First-principles data

r2SCAN run on TbHoO2(OH)2 in Pm finished: me* = 0.47 m₀
r2SCAN shifted to the HSE06 gap run on In2PuO6 in #136 finished: computed absorption onset relative to the band gap = 0.08 eV, direct absorption edge (α = 10 μm⁻¹) = 3.56 eV, direct contribution to the absorption coefficient at 589 nm = 0.00 per μm, maximum theoretical PV efficiency for a 0.5-micrometer-thick absorber (direct absorption only) = 11.0 %
r2SCAN run on CaRhGa in #129 finished: hyperbolic bandwidth = 0.00 eV, mean interband ε″ (800–2500 nm) = 34
r2SCAN run on Zr3RhGa3 in #63 finished: volume-normalised absorption cross-section of a small spherical particle in water over 400–700 nm = 18 μm²/μm³, volume-normalised absorption cross-section of a small spherical particle in water over 700–1350 nm = 5.4 μm²/μm³
r2SCAN run on Cs2TlF5 in #12 finished: formation energy from the elements = -2.58 eV atom⁻¹
r2SCAN run on UHSe in #187 finished: avg. Bader charge (U) = 1.79 e, avg. Bader charge (H) = -0.60 e, avg. Bader charge (Se) = -1.19 e
r2SCAN run on Ba8AgGa2 in #12 finished: compression modulus = 14 GPa
r2SCAN run on Ca2Ir2GaAl in Ibam, 193Ir Mössbauer spectrum finished: δ(Ir) relative to metallic Ir = 1.70 mm/s
r2SCAN run on Ca2NiPdZn in Imm2 finished: formation energy from the elements = -0.45 eV atom⁻¹
r2SCAN run on Ni3Cu in Cmmm finished: mean interband ε″ (800–2500 nm) = 33
r2SCAN+rVV10 run on GeSe in R-3m finished: principal component of the electric field gradient at the germanium site = -6.10 ×10²¹ V/m², germanium electric field gradient (EFG) asymmetry parameter = 0.00, modulus of the germanium nuclear quadrupole coupling e²Qq/h = 28.9 MHz, highest nuclear quadrupole resonance frequency of germanium = 4.81 MHz, principal component of the electric field gradient at the selenium site = -8.92 ×10²¹ V/m², selenium electric field gradient (EFG) asymmetry parameter = 0.00
r2SCAN+U+rVV10 run on Cs2CuCdBr6 in #139 finished: formation energy from the elements = -1.29 eV atom⁻¹
r2SCAN run on ZrNbAl2 in Pnma finished: unscreened Drude ħω_p = 3.06 eV, minimum unscreened plasma energy over polarizations = 2.30 eV, lowest plasmon frequency = 16.96 eV, solar energy absorption of an opaque layer = 44 %, daylight transmittance of a 10 nm film = 24 %, hyperbolic bandwidth = 0.00 eV
r2SCAN run on La3NiAg in C2/m finished: L* value = 81, redness (a*) = 2, CIELAB b* (+ yellow, − blue) = 4, chroma (C*ab) = 5
r2SCAN run on LaRhCuGaSn in #129 finished: density of states at the Fermi energy including spin-orbit interaction = 0.51 per eV per atom
r2SCAN run on CuIn2S4 in #227 finished: Fermi-level density of states = 0.63 per eV per atom